r2SCAN gives Cu12AlSn3 (P-6m2) a volume of 13.6 Å³/atom.

PET-OMat-S (machine-learned potential) predicts that Mn2Rh6B (Fm-3m) has a volume of 13.3 Å³/atom.

r2SCAN predicts that SrMgAlSi3 (P3m1) has a volume of 20.1 Å³/atom.

PET-MAD-S 1.6 (machine-learned potential) gives Ca2AuBi (Fm-3m) a volume of 27.4 Å³/atom.

r²SCAN+SOC predicts that K2TlCl3 (Immm) has a volume of 31.8 Å³/atom.

PET-OMat-S (machine-learned potential) gives Zr6Ga2P (P-62m) a volume of 20.0 Å³/atom.

SCAN predicts that Li8Te3SeO16 (P2) has a volume of 10.5 Å³/atom.

r2SCAN predicts that ordered NbW0.5Mo0.5C2 (P3m1) has a volume of 10.9 Å³/atom.

PBEsol gives Sc2CuAg3Al6 (P-6m2) a volume of 17.1 Å³/atom.

r2SCAN gives TaNb2WC4 (R3m) a volume of 11.0 Å³/atom.

PBEsol predicts that Na3LiWO5 (P-1) has a volume of 11.4 Å³/atom.

r2SCAN predicts that C15 EuIr2 has a volume of 18.4 Å³/atom.